First-principles data

strontium aluminum hafnium oxide (SrAl2HfO6) in Imm2, #44 | DFT-PBE | longest Al bond length in the first coordination shell: 2.079 Å
ordered In0.4Ga0.4Al0.2Sb in Imm2, #44 | DFT-PBE | longest Al bond length in the first coordination shell: 2.711 Å
indium gallium aluminum phosphide (InGa3Al2P6) in Cm, #8, +0.8% biaxial strain in the (100) plane | DFT-PBE | longest Al bond length in the first coordination shell: 2.423 Å | strain along the (100) plane normal: -0.374 %
Al7N2P3As2 in Cm, #8, at 6 GPa | DFT-PBEsol | longest Al bond length in the first coordination shell: 2.369 Å | dilatation ΔV/V: -5.414 %
ordered In0.25Ga0.25Al0.5Sb in Pm, #6, -0.5% uniaxial strain along [001] | DFT-PBEsol | longest Al bond length in the first coordination shell: 2.701 Å | mean strain normal to the load axis: 0.134 %
Al2B4N5P in Cm, #8, at 1 GPa | r²SCAN+rVV10 | longest Al bond length in the first coordination shell: 1.853 Å | dilatation ΔV/V: -2.649 %
Co-Ni-Ag-Al compound Co2NiAgAl4 in Pmmm, #47, -1% uniaxial strain along [100] | DFT-PBEsol | longest Al bond length in the first coordination shell: 3.040 Å | mean strain normal to the load axis: 0.400 %
gallium aluminum antimonide (Ga2AlSb3) in Imm2, #44 | DFT-PBE | longest Al bond length in the first coordination shell: 2.698 Å